Calculated properties

Calculations on the point defect V(In)[0] (6-fold site) in monoclinic In4Au3 in #12 (28-atom cell, Au-rich) with hybrid DFT (HSE06) (remark: doubtful: it includes the strain energy of another functional's geometry) yield an E_form of 1.2 eV.
With DFT (r2SCAN), we obtain for tetragonal Ni5ZrSc4(110) surface in #123 (8.8 Å film) an E_surf of 1.4 J m-2.
With hybrid DFT (HSE06), we obtain for ScAlO3 perovskite in Pnma a computed largest Eg near the Fermi energy of 6.610 eV and a computed E_LUMO − E_HOMO of 6.610 eV.
With WC, we obtain for trigonal dicobalt nitride(11-20) surface in #162 (6.9 Å film) (remark: doubtful: it includes the strain energy of another functional's geometry) an E_surf of 2.9 J m-2.
Calculations on tetragonal Bi2Ca4Sb in #122 with DFT (r2SCAN) yield an a of 9.559 angstrom and a unit cell dimension c of 9.645 angstrom.
Calculations on trigonal Mo3CrC2N2(11-20) surface in #156 (4.2 Å film) with SevenNet-l3i5 (machine-learned potential) yield an E_surf of 2.3 J m-2.
Calculations on tetragonal CuBaAsS4 in #82 with hybrid DFT (HSE06) yield a computed largest Eg near the Fermi energy of 2.448 eV and a computed E_LUMO − E_HOMO of 2.448 eV.
With HSE06+D3, we obtain for a freestanding sheet of rhombohedral Sb2SSe2 in #160 (2 layers) a cleaving energy of 0.2 J m-2.